Simulation summary

Formula  Symmetry  Functional  Formation energy [eV per atom]  lab value
Ta₄SiC₂As  P6̄m2  vdW-DF2  -0.40  -
CdAl₂Te₄  I422  rev-vdW-DF2  -0.36  -
LaBr3  Cmcm  vdW-DF3-opt2  -2.34  LaBr3 (P63/m): formation enthalpy -907.09 kJ/mol, or -2.3503 eV/atom (298 K)
LaPtSbO6  P312  DFT (r2SCAN)  -1.96  -